First-principles data

crystal & system & method & remark & quadrupole coupling C_Q of ¹¹⁵In [MHz] \\
\hline
InGaZnO$_{4}$ in the amorphous phase & In atom (bonded to 5 O; 3.93 Å from the defect) at interstitial H (charge +1; as a hydroxyl; nearest metals Ga at 2.3 Å, Zn at 2.4 Å, Zn at 2.6 Å, In at 2.8 Å and In at 2.8 Å) & LAK on r2SCAN geometries & such values missed their lab check, which had only other elements; a learned potential made the glass; includes a lasting rearrangement of the glass & 318 \\